Relaxed structures from a DFT study of C on P's site at the In core of the 90° Shockley partial in InP (F-43m)

They can include metastable forms and reference structures, such as a clean host or a free molecule. Learned potentials proposed many of the starting structures, and made any amorphous part.

The defect in the dipole's cell (CIn288P287, net moment 1 μB), relaxed in r2SCAN:
576
Lattice="20.4103 -20.5032 0.021 22.9027 20.5032 -0.0398 0 0 16.707" pbc="T T T"
In 23.618 -16.655 0.017
In 18.694 -13.233 0.01
P 11.417 -10.661 0.024
In 8.969 -6.35 0.018
In 16.326 -6.357 0.016
In 30.703 -6.431 0.016
P 30.777 -3.871 0
P 37.691 -3.925 -0.004
P 8.892 -3.782 0.017
P 16.475 -3.793 0.026
In 3.971 -2.981 0.012
P 19.277 -0.446 0.035
In 1.127 0.431 0.013
In 8.303 0.425 0.041
In 21.701 0.436 -0.002
P 36.876 2.937 -0.004
P 14.918 3.034 -0.007
P 22.047 2.981 -0.013
In 17.345 3.863 0.012
In 24.471 3.861 -0.015
In 39.287 3.852 -0.023
P 17.412 6.407 0
P 24.59 6.418 -0.009
P 31.879 6.363 0.035
In 19.813 7.26 -0.007
In 27.015 7.267 -0.002
In 34.303 7.254 -0.005
P 12.651 9.788 -0.018
P 19.83 9.814 -0.001
P 27.055 9.832 -0.007
In 15.044 10.631 0.024
In 22.228 10.683 -0.011
In 29.476 10.694 0.007
P 22.182 13.242 -0.016
P 29.455 13.263 -0.013
In 17.391 14.032 -0.008
In 24.586 14.101 -0.02
P 24.463 16.659 -0.034
In 19.636 17.497 -0.029
P 3.559 -0.441 0.081
In 31.868 3.779 0.101
P 15.006 13.175 0.078
In 33.176 -3.069 0.263
In 15.171 0.533 0.264
P 33.924 -0.615 0.876
P 36.001 -0.614 1.769
P 12.829 -3.672 1.946
In 12.694 -6.261 2.031
In 15.356 -2.631 2.046
P 30.033 -0.493 1.994
In 25.363 0.445 1.987
In 11.497 0.654 1.957
In 6.756 3.903 2.048
In 9.052 7.303 2.035
P 17.624 -17.506 2.095
In 20.031 -16.646 2.099
P 19.909 -14.09 2.095
P 27.08 -14.057 2.071
In 15.025 -13.263 2.101
In 22.314 -13.239 2.093
P 15.034 -10.68 2.094
P 22.284 -10.683 2.087
P 29.446 -10.665 2.075
In 31.861 -9.895 2.084
In 17.459 -9.815 2.094
In 24.682 -9.818 2.087
In 10.219 -9.75 2.115
P 31.848 -7.361 2.085
P 24.72 -7.265 2.081
P 10.25 -7.155 2.103
P 17.518 -7.246 2.096
In 19.946 -6.399 2.087
In 27.119 -6.416 2.08
P 27.225 -3.861 2.069
P 5.235 -3.811 2.11
P 20.091 -3.841 2.088
In 36.518 -3.122 2.101
In 22.515 -2.974 2.074
In 29.622 -3.033 2.083
In 7.657 -2.915 2.138
C 15.776 -0.427 2.102
P 22.916 -0.432 2.053
In 17.94 0.294 2.11
In 4.821 0.436 2.133
In 40.854 0.447 2.05
P 18.445 2.88 2.074
P 4.4 2.978 2.078
P 25.694 2.992 2.057
P 11.377 3.151 2.056
In 35.542 3.716 2.085
In 20.838 3.814 2.07
In 28.157 3.822 2.066
In 13.807 3.919 2.106
P 35.505 6.32 2.07
P 13.828 6.45 2.076
P 20.979 6.38 2.079
P 28.238 6.393 2.078
In 30.675 7.244 2.126
In 16.237 7.255 2.091
In 23.384 7.265 2.078
P 16.24 9.798 2.108
P 23.428 9.828 2.079
P 30.709 9.831 2.094
In 18.632 10.659 2.088
In 25.841 10.693 2.079
P 18.584 13.21 2.089
P 25.814 13.258 2.071
In 20.969 14.085 2.074
In 28.231 14.128 2.077
P 20.841 16.64 2.058
In 23.227 17.511 2.051
P 22.855 20.058 2.051
In 34.229 -6.529 2.212
P 7.298 -0.364 2.242
P 33.03 2.881 2.238
P 34.168 -3.997 2.383
In 32.352 0.402 2.629
P 12.402 -0.48 4.002
In 14.863 0.354 3.965
In 28.821 0.425 4.032
In 37.108 0.422 3.994
P 16.414 -3.745 4.144
In 11.625 -2.953 4.085
P 26.429 -0.437 4.122
P 39.593 -0.437 4.078
In 21.703 0.435 4.133
P 14.945 2.936 4.13
P 22.053 2.98 4.149
In 17.326 3.835 4.144
In 24.48 3.85 4.143
In 39.284 3.84 4.137
P 10.245 6.53 4.135
P 24.445 16.651 4.144
In 19.644 17.528 4.137
P 21.229 -17.518 4.185
In 23.625 -16.658 4.188
P 16.274 -14.1 4.182
P 23.504 -14.105 4.181
In 18.692 -13.241 4.181
In 25.895 -13.244 4.178
P 11.42 -10.672 4.193
P 18.674 -10.679 4.176
P 25.853 -10.695 4.174
In 28.246 -9.86 4.169
In 13.833 -9.759 4.171
In 21.088 -9.829 4.174
P 21.14 -7.271 4.169
P 28.249 -7.323 4.17
P 13.862 -7.171 4.15
In 30.664 -6.587 4.179
In 23.545 -6.402 4.168
In 9.028 -6.252 4.194
In 16.299 -6.319 4.154
P 30.643 -4.067 4.155
P 37.707 -3.9 4.2
P 23.685 -3.848 4.159
P 9.056 -3.642 4.203
In 3.944 -2.987 4.187
In 18.891 -2.979 4.182
In 26.09 -2.984 4.154
P 3.564 -0.442 4.172
P 19.25 -0.438 4.177
In 1.149 0.434 4.155
P 29.35 2.947 4.176
P 36.851 2.971 4.156
P 7.866 3.104 4.165
In 10.22 4.009 4.189
P 17.406 6.388 4.174
P 24.602 6.413 4.158
P 31.875 6.355 4.236
In 34.306 7.239 4.163
In 12.658 7.292 4.171
In 19.802 7.251 4.166
In 27.025 7.276 4.16
P 12.645 9.826 4.169
P 19.826 9.805 4.172
P 27.074 9.847 4.161
In 15.054 10.619 4.205
In 22.222 10.678 4.167
In 29.497 10.728 4.173
P 22.176 13.235 4.162
P 29.506 13.312 4.159
In 17.394 14.05 4.183
In 24.578 14.095 4.156
In 31.851 3.771 4.321
P 15.028 13.154 4.254
In 8.394 0.592 4.395
In 32.933 -3.114 4.462
P 32.247 -0.633 5.102
In 10.874 0.599 5.729
P 30.167 -0.633 5.941
P 36.132 -0.492 6.143
P 17.517 -7.229 6.232
P 20.107 -3.852 6.249
In 29.586 -3.126 6.23
In 22.526 -2.973 6.246
P 22.897 -0.43 6.219
In 40.839 0.433 6.162
In 25.318 0.459 6.226
P 18.476 2.969 6.244
P 25.671 3.002 6.241
P 11.429 3.055 6.195
In 13.83 3.843 6.225
In 20.881 3.838 6.243
In 28.119 3.851 6.236
P 13.839 6.4 6.232
In 9.051 7.305 6.241
In 23.399 7.266 6.247
P 25.803 13.243 6.243
In 20.973 14.096 6.248
In 28.217 14.104 6.242
P 20.84 16.654 6.23
In 23.228 17.524 6.231
P 22.876 20.076 6.205
P 17.602 -17.516 6.269
In 20.016 -16.659 6.272
P 19.9 -14.1 6.272
P 27.077 -14.06 6.281
In 15.067 -13.22 6.27
In 22.306 -13.249 6.271
P 22.276 -10.691 6.266
P 29.446 -10.66 6.265
P 15.05 -10.65 6.256
In 31.857 -9.872 6.284
In 10.214 -9.771 6.282
In 17.471 -9.795 6.255
In 24.673 -9.827 6.26
P 24.707 -7.275 6.259
P 31.848 -7.335 6.292
P 10.231 -7.182 6.28
In 19.95 -6.406 6.254
In 27.108 -6.443 6.26
In 12.671 -6.305 6.266
P 27.189 -3.892 6.255
P 5.204 -3.844 6.267
P 12.747 -3.719 6.273
In 36.507 -3.036 6.271
In 7.613 -2.926 6.273
In 15.259 -2.901 6.279
P 7.015 -0.428 6.313
P 15.629 -0.359 6.321
In 4.637 0.428 6.3
In 18.094 0.421 6.298
P 4.373 2.984 6.267
In 35.633 3.842 6.279
In 6.738 3.896 6.276
P 20.995 6.399 6.252
P 28.224 6.414 6.256
P 35.553 6.407 6.254
In 16.231 7.246 6.266
In 30.659 7.263 6.301
P 16.242 9.792 6.29
P 23.431 9.827 6.252
P 30.697 9.839 6.268
In 18.635 10.651 6.261
In 25.843 10.682 6.25
P 18.594 13.201 6.262
In 34.239 -6.52 6.357
P 33.213 2.939 6.417
P 34.19 -3.981 6.465
In 33.827 0.451 6.81
P 10.558 -0.449 8.061
P 26.612 -0.426 8.242
In 29.11 0.433 8.173
In 37.357 0.398 8.189
P 18.668 -10.668 8.349
In 28.27 -9.804 8.349
P 21.135 -7.264 8.347
P 13.893 -7.229 8.33
In 16.332 -6.392 8.339
In 23.543 -6.396 8.346
P 37.693 -3.923 8.349
P 16.48 -3.836 8.329
P 23.691 -3.835 8.338
In 18.928 -2.99 8.339
In 26.098 -2.955 8.335
In 11.272 -2.922 8.26
P 19.355 -0.455 8.323
P 39.756 -0.448 8.293
In 21.758 0.442 8.313
P 36.876 2.937 8.349
P 7.929 2.986 8.334
P 22.066 2.989 8.334
P 29.381 2.976 8.303
P 15.007 3.103 8.334
In 10.284 3.907 8.297
In 17.384 3.903 8.336
In 24.485 3.865 8.333
In 39.288 3.852 8.33
P 24.595 6.421 8.342
P 10.253 6.45 8.306
In 12.658 7.25 8.319
In 34.301 7.248 8.347
In 19.834 7.286 8.342
In 27.018 7.264 8.349
P 12.651 9.789 8.333
P 27.05 9.827 8.345
In 22.238 10.696 8.341
P 29.438 13.247 8.339
P 22.185 13.252 8.337
In 17.392 14.034 8.345
In 24.589 14.105 8.333
P 24.46 16.662 8.32
In 19.639 17.499 8.324
P 21.214 -17.519 8.366
In 23.606 -16.654 8.371
P 16.276 -14.089 8.364
P 23.506 -14.096 8.362
In 18.693 -13.232 8.36
In 25.886 -13.197 8.355
P 11.414 -10.668 8.376
P 25.87 -10.649 8.352
In 13.839 -9.802 8.353
In 21.086 -9.824 8.353
P 28.3 -7.255 8.353
In 8.949 -6.375 8.369
In 30.705 -6.431 8.371
P 30.779 -3.87 8.354
P 8.853 -3.817 8.371
In 3.966 -2.98 8.366
P 3.558 -0.439 8.428
In 1.127 0.43 8.366
In 8.175 0.413 8.406
P 17.442 6.444 8.352
P 31.877 6.36 8.387
P 19.842 9.835 8.352
In 15.045 10.632 8.378
In 29.47 10.682 8.359
P 15.008 13.176 8.431
In 14.543 0.592 8.491
In 31.866 3.776 8.453
In 33.18 -3.07 8.617
P 33.926 -0.614 9.231
In 12.071 0.599 9.809
P 36.003 -0.616 10.121
P 12.753 -3.718 10.285
P 30.026 -0.49 10.347
In 25.383 0.448 10.335
P 19.906 -14.087 10.45
P 27.082 -14.059 10.426
In 22.312 -13.239 10.449
P 15.033 -10.685 10.448
P 22.282 -10.682 10.441
P 29.448 -10.669 10.429
In 31.863 -9.9 10.438
In 17.46 -9.825 10.445
In 24.679 -9.815 10.441
P 31.85 -7.364 10.441
P 17.516 -7.257 10.441
P 24.716 -7.26 10.435
In 19.944 -6.41 10.438
In 27.116 -6.411 10.435
In 12.672 -6.302 10.385
P 27.223 -3.855 10.423
P 20.1 -3.85 10.435
In 22.524 -2.969 10.424
In 29.622 -3.031 10.437
In 15.278 -2.932 10.397
P 15.902 -0.442 10.427
P 22.942 -0.428 10.393
In 18.275 0.427 10.435
In 40.861 0.447 10.408
P 4.388 2.977 10.432
P 11.428 3.038 10.373
P 18.507 2.981 10.426
P 25.7 2.995 10.412
In 35.54 3.714 10.438
In 28.16 3.822 10.42
In 6.746 3.899 10.393
In 20.902 3.856 10.428
In 13.785 3.95 10.387
P 35.503 6.317 10.423
P 21.003 6.412 10.433
P 28.238 6.392 10.432
P 13.843 6.478 10.43
In 9.058 7.298 10.382
In 16.249 7.268 10.438
In 23.405 7.281 10.433
P 23.435 9.84 10.433
P 30.702 9.822 10.447
In 18.638 10.669 10.441
In 25.847 10.698 10.433
P 18.587 13.219 10.443
P 25.812 13.26 10.426
In 20.973 14.091 10.428
In 28.228 14.124 10.432
P 20.843 16.645 10.413
In 23.229 17.514 10.408
P 22.865 20.063 10.414
P 17.623 -17.506 10.451
In 20.029 -16.644 10.457
In 15.023 -13.268 10.454
In 10.212 -9.767 10.469
P 10.232 -7.178 10.455
P 5.226 -3.817 10.464
In 36.518 -3.124 10.455
In 7.648 -2.925 10.497
In 4.79 0.433 10.501
In 30.674 7.238 10.481
P 16.247 9.81 10.462
In 34.23 -6.531 10.566
P 7.246 -0.383 10.625
P 33.027 2.88 10.591
P 34.169 -3.998 10.738
In 32.35 0.4 10.983
P 12.335 -0.418 12.207
In 37.104 0.423 12.35
In 11.647 -2.889 12.446
P 39.59 -0.437 12.431
In 28.819 0.425 12.392
In 10.251 3.966 12.448
P 21.23 -17.518 12.543
In 23.626 -16.659 12.546
P 16.273 -14.1 12.538
P 23.505 -14.105 12.537
In 18.69 -13.239 12.538
In 25.895 -13.245 12.528
P 11.417 -10.678 12.549
P 18.669 -10.675 12.536
P 25.852 -10.695 12.527
In 28.247 -9.861 12.52
In 13.829 -9.769 12.527
In 21.085 -9.829 12.53
P 21.136 -7.271 12.525
P 28.248 -7.323 12.522
P 13.859 -7.181 12.506
In 30.663 -6.587 12.532
In 16.312 -6.376 12.527
In 23.541 -6.398 12.522
In 9.032 -6.246 12.546
P 30.642 -4.066 12.508
P 16.435 -3.812 12.521
P 23.684 -3.842 12.514
In 3.947 -2.989 12.544
In 18.904 -2.984 12.519
In 26.09 -2.978 12.51
P 19.382 -0.453 12.543
P 26.424 -0.431 12.486
In 1.156 0.434 12.525
In 14.723 0.419 12.502
In 21.805 0.438 12.514
P 29.349 2.948 12.533
P 14.933 2.978 12.457
P 22.075 2.99 12.517
P 36.85 2.971 12.51
P 7.876 3.098 12.501
In 17.324 3.837 12.505
In 39.284 3.84 12.493
In 24.498 3.858 12.506
P 17.41 6.392 12.525
P 24.61 6.421 12.516
P 10.253 6.498 12.472
In 34.305 7.234 12.518
In 12.659 7.284 12.522
In 19.807 7.255 12.519
In 27.032 7.28 12.517
P 12.646 9.82 12.527
P 19.828 9.809 12.525
P 27.077 9.851 12.517
In 22.224 10.681 12.521
In 29.5 10.731 12.527
P 22.177 13.238 12.517
P 29.51 13.315 12.513
In 17.394 14.05 12.538
In 24.579 14.096 12.512
P 24.446 16.652 12.5
In 19.643 17.528 12.493
P 37.707 -3.9 12.556
P 9.074 -3.636 12.55
P 3.574 -0.441 12.561
P 31.873 6.353 12.592
In 15.053 10.617 12.559
P 15.028 13.153 12.609
In 31.85 3.769 12.676
In 32.931 -3.113 12.816
In 8.355 0.583 12.753
P 32.244 -0.632 13.456
In 10.871 0.649 13.974
P 30.165 -0.634 14.3
P 36.127 -0.492 14.497
In 40.834 0.434 14.517
P 11.414 3.081 14.525
In 13.809 3.841 14.542
P 17.603 -17.515 14.624
In 20.018 -16.658 14.629
P 19.899 -14.099 14.627
P 27.082 -14.062 14.631
In 15.066 -13.219 14.626
In 22.306 -13.248 14.625
P 22.275 -10.69 14.62
P 29.449 -10.669 14.611
P 15.049 -10.648 14.613
In 31.856 -9.873 14.637
In 10.215 -9.767 14.637
In 17.472 -9.796 14.624
In 24.672 -9.826 14.612
P 24.706 -7.274 14.612
P 31.847 -7.337 14.645
P 10.234 -7.176 14.632
P 17.517 -7.231 14.622
In 19.95 -6.406 14.613
In 27.107 -6.444 14.613
In 12.671 -6.298 14.618
P 20.109 -3.851 14.598
P 27.187 -3.893 14.609
P 5.215 -3.842 14.622
P 12.744 -3.709 14.63
In 29.583 -3.126 14.584
In 15.265 -2.968 14.646
In 22.529 -2.972 14.605
In 36.504 -3.036 14.626
In 7.631 -2.943 14.619
P 22.91 -0.43 14.63
In 18.194 0.412 14.614
In 25.328 0.46 14.606
P 4.39 2.983 14.621
P 18.461 2.969 14.61
P 25.676 3.004 14.607
In 20.875 3.839 14.602
In 35.632 3.842 14.634
In 6.756 3.895 14.613
In 28.123 3.854 14.596
P 13.841 6.394 14.596
P 20.99 6.398 14.608
P 28.226 6.416 14.614
P 35.553 6.407 14.61
In 16.232 7.243 14.614
In 9.058 7.294 14.571
In 23.398 7.266 14.603
P 16.241 9.788 14.645
P 23.431 9.826 14.607
P 30.699 9.843 14.623
In 18.634 10.648 14.615
In 25.844 10.683 14.605
P 18.593 13.198 14.617
P 25.807 13.244 14.598
In 20.972 14.094 14.603
In 28.222 14.105 14.596
P 20.84 16.652 14.585
In 23.227 17.523 14.587
P 22.87 20.074 14.564
In 34.238 -6.521 14.711
P 7.059 -0.441 14.718
P 15.721 -0.426 14.691
In 4.67 0.43 14.684
In 30.661 7.266 14.657
P 34.188 -3.982 14.819
P 33.212 2.94 14.771
In 33.821 0.451 15.166
P 10.834 -0.358 16.467
In 29.112 0.433 16.531
In 37.352 0.398 16.543
P 39.749 -0.45 16.645
P 26.618 -0.43 16.614
In 10.263 3.938 16.611
P 21.224 -17.518 16.719
P 16.276 -14.088 16.718
P 23.509 -14.097 16.713
In 25.889 -13.198 16.703
P 18.671 -10.669 16.712
P 25.871 -10.651 16.702
In 13.841 -9.79 16.709
In 21.086 -9.822 16.709
In 28.272 -9.81 16.696
P 21.136 -7.262 16.705
P 28.3 -7.261 16.702
P 13.895 -7.215 16.684
In 23.545 -6.397 16.702
P 23.69 -3.838 16.697
In 18.93 -2.987 16.683
In 26.097 -2.958 16.692
In 11.327 -2.904 16.671
P 7.934 2.985 16.686
P 29.385 2.977 16.66
P 10.25 6.47 16.659
In 12.659 7.252 16.673
